{"formula": "Bi3TaO7", "sg": "P-1", "xc": "DFT-r2SCAN", "remark": "without LO-TO splitting", "highest zone-center phonon [cm-1]": 835}
{"formula": "α-Na3AlF6", "case": "T = 300 K", "xc": "DFT-r2SCAN", "lattice thermal conductivity [W/(m K)]": 1.5, "isotopically pure lattice thermal conductivity [W/(m K)]": 1.5, "lattice thermal conductivity in 100 nm grains [W/(m K)]": 1.4, "lattice thermal diffusivity [mm²/s]": 0.51, "isochoric heat capacity [MJ/(m³ K)]": 3.00, "heat capacity weighted anharmonic linewidth percent of frequency": 7.3}